Computed values

- isolated Ta atom adsorbed at the B-type ledge of Ir(111) (triangular microfacet geometry): r2SCAN+rVV10 (remark: the program warned about an electronic state) distance to the nearest Ir atom (at the step's foot) 2.48 Å, Bader charge (at the step's foot) 1.41 e, magnitude of its Hirshfeld spin moment (at the step's foot) 0.00 μB